{"compound": "van der Waals stack of 5 WS₂ sheets in the order AbA, CaC, AcA, CaC, AbA", "system": "sites lettered from the bottom, anions in capitals", "method": "HSE06 on r2SCAN+rVV10 geometries", "remark": "not checked against measurements", "mean electrostatic potential at the atomic positions in layer 2 referenced to that in layer 1 (bottom layer counted first) [mV]": 54.2, "mean electrostatic potential at the atomic positions in layer 3 referenced to that in layer 2 (bottom layer counted first) [mV]": 0.0, "mean electrostatic potential at the atomic positions in layer 4 referenced to that in layer 3 (bottom layer counted first) [mV]": 0.0, "mean electrostatic potential at the atomic positions in layer 5 referenced to that in layer 4 (bottom layer counted first) [mV]": -54.2}
{"compound": "a 5-layer stack of MoS2 in AbA BcB CbC BcB CbC stacking", "system": "sites lettered from the bottom, anions in capitals", "method": "rev-vdW-DF2 with spin-orbit coupling", "remark": "not checked against measurements", "mean electrostatic potential at the atomic positions in layer 2 referenced to that in layer 1 (bottom layer counted first) [mV]": -53.0, "mean electrostatic potential at the atomic positions in layer 3 referenced to that in layer 2 (bottom layer counted first) [mV]": -1.6, "mean electrostatic potential at the atomic positions in layer 4 referenced to that in layer 3 (bottom layer counted first) [mV]": -0.1, "mean electrostatic potential at the atomic positions in layer 5 referenced to that in layer 4 (bottom layer counted first) [mV]": -8.7}